DFT results

According to DFT-r2SCAN, CW₂ (space group P3̄1m) has a mean Bader charge of W of 0.89 e and a mean Bader charge of C of -1.78 e. At the r2SCAN+rVV10 level, wurtzite Zn₀.₆₇Mg₀.₃₃O alloyed with Ca at 8.33% of the cation sites (zero stress, one Zn₂₈Mg₁₆Ca₄O₄₈ special quasirandom structure (SQS), single-domain) shows a clamped-ion piezoelectric constant e33 of -0.44 C/m², an internal-strain part of the piezoelectric constant e33 of 2.08 C/m² and a clamped-ion elastic constant C33 of 271 GPa. According to RPBE + transition-state theory with r2SCAN vibrations, copper–aluminum divacancy in Al₂Cu (space group I4/mcm) (remark: the same calculation in r2SCAN missed its lab check on diffusion in compounds; a lower path may exist) has a log10 of the defect's own diffusion coefficient in cm²/s at 300 °C (in the basal plane) of -8.4. According to B3LYP-D4/C-PCM with no outer waters, [WF₇(OH)]2- (solvent: water) (DD-8 geometry, singlet) has a shortest bond length from W to F of 1.943 Å, a longest bond length from W to F of 2.013 Å and a bond length from W to hydroxide of 1.946 Å.